Simulation summary

formula	system	method	shortest I–Ru distance between the molecule and the surface (I in the molecule, Ru in the surface) [Å]	maximum C-I bond strain in the molecule on adsorption [%]	net charge of the adsorbed molecule by Bader charge analysis [e]
clean (0001) surface of ruthenium	iodoethane adsorbed, 1.01 nm² surface unit cell	r2SCAN+rVV10	2.68	4	0.11